Calculated properties

amorphous Al2O3 on amorphous InGaZn4O7, mean line of the regular In atoms inside the amorphous InGaZn4O7 in a stack by HSE06 ΔSCF (remark: one small model of the interface) => In 3d core-level shift vs. InCl$_{3}$ gas (solid BE from the a-InGaZn$_{4}$O$_{7}$ VBM, gas BE from the vacuum level) -10.81 eV
amorphous InGaZnO$_{4}$ with an amorphous SiO$_{2}$ overlayer (model #2), mean line of the regular In atoms inside the amorphous InGaZnO4 in a stack by PBEsol ΔSCF on HSE06 geometries (remark: one small model of the interface) => In 3d core-level shift vs. InCl$_{3}$ gas (solid BE from the a-InGaZnO$_{4}$ VBM, gas BE from the vacuum level) -9.98 eV
In$_{0.5}$Al$_{0.5}$As grown pseudomorphically on In$_{0.5}$Ga$_{0.5}$As(001), mean line of the regular In atoms inside the In0.5Al0.5As in a stack by PBEsol ΔSCF on HSE06 geometries (remark: one small model of the interface; the alloy is an ordered stand-in; includes this model's interface dipole) => In 3d core-level shift vs. InCl$_{3}$ gas (solid BE from the In$_{0.5}$Ga$_{0.5}$As VBM, gas BE from the vacuum level) -8.94 eV
HfO$_{2}$ on InGaZn$_{4}$O$_{7}$ (both amorphous), mean line of the regular In atoms inside the amorphous InGaZn4O7 in a stack by PBEsol ΔSCF on HSE06 geometries (remark: one small model of the interface) => In 3d core-level shift vs. InCl$_{3}$ gas (solid BE from the a-InGaZn$_{4}$O$_{7}$ VBM, gas BE from the vacuum level) -10.10 eV
Al$_{2}$O$_{3}$ on the In-terminated (001) face of InP, mean line of the regular In atoms inside the InP in a stack by PBEsol ΔSCF on HSE06 geometries (remark: one small model of the interface) => In 3d core-level shift vs. InCl$_{3}$ gas (solid BE from the InP VBM, gas BE from the vacuum level) -9.26 eV